DFT results

Formula & Space group & Case & Theory & Remark & Result & observed \\
\hline
RbLi2BiBr3Cl3 & P1 & biaxial ε∥ = +0.5%, (100) plane & hybrid DFT (HSE06) & - & calculated smallest direct gap 4.563 eV & - \\
Mg2ZnTe3 & P63/mcm & - & HSEsol & - & calculated smallest direct gap 1.481 eV & - \\
Sn2PbGeSe2Te2 & Pm & -0.8% biaxial strain in the (001) plane & HISS & - & calculated smallest direct gap 0.742 eV & - \\
ZrRuFeSn & F-43m & +2.4% uniaxial strain along [110] & hybrid DFT (HSE06) & - & calculated smallest direct gap 1.120 eV & - \\
Ca2PI & R-3m & - & LAK & - & calculated smallest direct gap 2.410 eV & - \\
KIF2 & P6_3/mmc & biaxial ε∥ = -3%, (10-10) plane & HSEsol & - & calculated smallest direct gap 2.882 eV; energy relative to the unstrained cell 4.715 meV/atom; mean in-plane stress, positive in tension -1.015 GPa & - \\
BaCu2O2 & I41/amd & - & DFT (PBEsol) & - & calculated smallest direct gap 1.234 eV & - \\
Ga4GeAs2Se & I-42m & on the lattice of Ga4GeSb2Se & DFT (r2SCAN) & doubtful: the gap is so narrow that the bands may be crossed or inverted & calculated smallest direct gap 0.029 eV & - \\
InSiS3 & P-31m & biaxial ε∥ = -0.5%, (0001) plane & DD-r2SCANH & - & calculated smallest direct gap 3.427 eV & - \\
Pb2SnSTe2 & P3m1 & biaxial ε∥ = +1.6%, (0001) plane & hybrid DFT (HSE06) & - & calculated smallest direct gap 0.787 eV; energy relative to the unstrained cell 3.300 meV/atom; mean in-plane stress, positive in tension 1.088 GPa & - \\
CuGaSn2O6 & R3 & - & hybrid DFT (HSE06) & doubtful & calculated smallest direct gap 0.589 eV & - \\
ZnTe & - & applied [001]–[110] shear of +2.25% & HSEsol & - & calculated smallest direct gap 2.020 eV & unstrained ZnTe (F-43m): band gap 2.26 eV (bulk) \\